First-principles data

Calculations on orthorhombic AgCNS (space group Pnnm) (-2% uniaxial strain along [001]) with r2SCAN yield a directional harmonic mean hole mass ⟨1/m_h*⟩⁻¹ of 0.913 mₑ, a ΔE vs. the undeformed cell of 0.353 meV/atom and a stress along the uniaxial loading direction (positive for tension) of -0.211 GPa.
With rev-vdW-DF2, we obtain for Xe (space group Fm-3m, no. 225) (P = 8 GPa) a directional harmonic mean hole mass ⟨1/m_h*⟩⁻¹ of 0.649 mₑ.
Calculations on Mg4SSe3 (space group Amm2) (+3.6% biaxial strain in the (001) plane, other dimensions held) with GLLB-SC yield a directional harmonic mean hole mass ⟨1/m_h*⟩⁻¹ of 0.789 mₑ.
With SCAN+rVV10, we obtain for C7H7FN2S (space group P-1, no. 2) (P = 2 GPa) a directional harmonic mean hole mass ⟨1/m_h*⟩⁻¹ of 3.080 mₑ.
Calculations on wurtzite CdS (space group P63mc, no. 186) (biaxially strained by +1% in the (10-10) plane) with rSCAN yield a directional harmonic mean hole mass ⟨1/m_h*⟩⁻¹ of 0.392 mₑ. Experiment gives unstrained CdS (P63mc) a hole mass of 0.8 m_e (density-of-states).
Calculations on In3Al2P3As2 (space group R3m, no. 160) (-3.6% biaxial strain parallel to (0001), zero out-of-plane strain) with r2SCAN yield a directional harmonic mean hole mass ⟨1/m_h*⟩⁻¹ of 0.253 mₑ, a ΔE vs. the undeformed cell of 37.40 meV/atom and a mean biaxial stress (tension positive) of -7.284 GPa.
Calculations on C20H18 (space group C2) (+3.6% biaxial strain in the (001) plane) with HLE16 yield a directional harmonic mean hole mass ⟨1/m_h*⟩⁻¹ of 5.317 mₑ.
Calculations on Pb2ZrTiN4 (space group P4mm) with r2SCAN yield a directional harmonic mean hole mass ⟨1/m_h*⟩⁻¹ of 0.333 mₑ.